Simulation summary

formula, space group, system, theory, remark, result
Fe4Al3Si, P4/mmm, "(110) surface, 4.0 Å film", r²SCAN, doubtful: it includes the strain energy of another functional's geometry, surface energy σ 1.59 J/m^2
monoclinic ordered PbSnS1.75Se0.25, No. 6, "Sb at the Sn position (site 1 of 4), 1 in every 8 substituted", r²SCAN, -, calculated electronic gap between occupied and empty levels 0.000 eV
orthorhombic La2OS2, No. 72, "neutral S monovacancy, 30-atom simulation cell, with respect to the elemental phases", SCAN+rVV10, doubtful: it includes the strain energy of another functional's geometry, ΔE_f 4.43 eV
orthorhombic Ni2MgO4, No. 63, "Sn at the Ni position, 1 in every 12 substituted", r2SCAN+rVV10, doubtful: it includes the strain energy of another functional's geometry, substitution energy E_sub -1.89 eV
orthorhombic PdY2Ge (010) surface, No. 38, slab thickness = 11.6 Å, rMS-RPBEl, doubtful: it includes the strain energy of another functional's geometry, surface energy σ 1.31 J/m^2
hexagonal VNbLi2Se4, No. 187, "Na at the Li position, 1 in every 8 substituted", HSE06, -, calculated maximum gap around the Fermi energy 0.485 eV; calculated electronic gap between occupied and empty levels 0.485 eV
MgSnSi2O6, C2/c, "(001) surface, 10.3 Å film", GGA-PBEsol, -, surface energy σ 0.71 J/m^2
Ga3Pt2Sc3, -, "(10-10) thin film, thickness t ≈ 12 Å (ordered-cell indices)", HSE06, -, N(E) within ~0.2 eV of E_F 0.417 states/eV per atom